DFT results

## 2H-WTe2 in P63/mmc, sheet, 4 layers
DFT (PBEsol) results
electron affinity: 3.80 eV

## Cd3HgS2Se2 in Pm, Al_{Hg}, on 1 of 4 sublattice sites
DFT (PBE) results
calculated widest gap near the Fermi level: 0.338 eV
calculated gap between filled and empty levels: 0.000 eV

## C3MoSi2 in P3m1, V_{Mo}^{×} (site 1 of 2), periodic cell with 48 atoms
DFT (PBE) results
mean outward shift of the defect site's first shell of neighbours: 0.018 Å
largest shift of a host atom: 0.114 Å

## NbP3Ta2 (010) surface in Amm2, 9.9 Å thick film
PET-OMAD-S (machine-learned potential) results
remark: doubtful: the cells may differ in a second way, such as a distortion that only some of them made, so their differences needn't come from the stated change
surface energy: 2.51 J/m²

## tetragonal InTe in I4/mcm
optB86b-vdW results
remark: doubtful: it includes the strain energy of another functional's geometry
formation energy: -0.28 eV per atom
measured: formation enthalpy -17.2 kcal/mol (298 K)

## AlTiW (001) surface in Fmm2, 7.0 Å thick film
WC results
remark: doubtful: it includes the strain energy of another functional's geometry
surface energy: 2.41 J/m²

## SSeW in P-3m1, free-standing 2D crystal, 2L
DFT-LDA results
ionization energy: 4.47 eV

## O2Ti(B) in C2/m, (100)-oriented surface, 11.7 Å thick film
Buckingham (force field) results
surface energy: 1.20 J/m²
measured: TiO2 (rutile, P42/mnm): mean surface energy 2.2 J/m² (anhydrous surface)

## W, Hf_{W}, on 1 of 32 sublattice sites
SCAN results
remark: doubtful: it includes the strain energy of another functional's geometry
substitution energy: -0.13 eV

## HfO4Ti in P21212, Bi_{Ti}, on 1 of 4 sublattice sites
optB88-vdW results
remark: doubtful: it includes the strain energy of another functional's geometry
substitution energy: 7.53 eV

## C4Ta3Zr (010) surface in P21/m, 4.8 Å thick film
MACE-MPA-0 (machine-learned potential) results
surface energy: 3.02 J/m²

## rutile CrO2 in P42/mnm, (100) surface, 4.4 Å film
MACE-MPA-0 (machine-learned potential) results
surface energy: 0.96 J/m²